DFT results

Formula & Case & Functional & Remark & Result \\
\hline
amorphous InGaZnO4 (cooled at 270 K/ps) & H atom (neighbours Zn at 1.74 Å (which has 3 O), In at 1.91 Å (5 O); nearest O at 2.85 and 2.86 Å) at an O vacancy holding one H (charge 0; as H on metal; the missing O was bonded to 2 In and 2 Zn; nearest metals Zn at 1.9 Å, In at 2.0 Å, In at 2.5 Å, Zn at 2.8 Å and In at 3.5 Å) & LAK on r2SCAN geometries & not checked against measurements; a learned potential made the glass; this form is never the stable one in HSE06 & ¹H isotropic hyperfine parameter a 25.3 MHz; ¹H hyperfine coupling tensor principal component (smallest in magnitude) 23.3 MHz; A$_{mid}$(¹H) (hyperfine principal value of intermediate magnitude) 23.7 MHz; largest-magnitude eigenvalue of the ¹H hyperfine matrix 28.8 MHz \\
a-GaZnO (Ga:Zn = 1:1) & H that isn't a hydroxyl's at interstitial H (charge 0; with a neutral H atom or a hole on O) & LAK on r2SCAN geometries & a learned potential made the glass; such forms are almost never the stable ones; some sites aren't minima in HSE06; some sites ionize in HSE06 & site-averaged isotropic hyperfine constant of ¹H (8 sites) 794 MHz; lowest isotropic hyperfine constant of ¹H across 8 sites 685 MHz; highest isotropic hyperfine constant a$_{iso}$ of ¹H across 8 sites 1082 MHz; variability (1 SD) of the Fermi contact term of the ¹H hyperfine interaction across 8 sites 137 MHz \\